Task: estimate the PBEsol result for Co6MnSi4V in C2/m, #12.
Answer: magnetic moment 0.78 μ_B/atom

Task: estimate the r2SCAN+D3(BJ)-ATM result for CdO2SSeZn3 in P1, #1 (remark: doubtful: it includes the strain energy of another functional's geometry).
Answer: energy of mixing ΔE_mix (reference states: Zn3CdO2S2 and Zn3CdO2Se2, both in space group C2) 4.032 meV atom⁻¹